Task: estimate the HSE06+D3(BJ) result for C4H4N8O2 [No. 14] (pressure: 4.5 GPa) (remark: without LO-TO splitting).
Answer: top zone-centre optical mode 3400 cm^-1

Task: estimate the PET-OMat-S (machine-learned potential) result for O5VW [No. 8] (remark: without LO-TO splitting).
Answer: top zone-centre optical mode 858 cm^-1

Task: estimate the optPBE-vdW result for Ag3NO4 [No. 215] (remark: without LO-TO splitting).
Answer: top zone-centre optical mode 772 cm^-1

Task: estimate the MACE-MPA-0 (machine-learned potential) result for Ca2Co2O5 [No. 123] (remark: not the ground state; without LO-TO splitting).
Answer: top zone-centre optical mode 478 cm^-1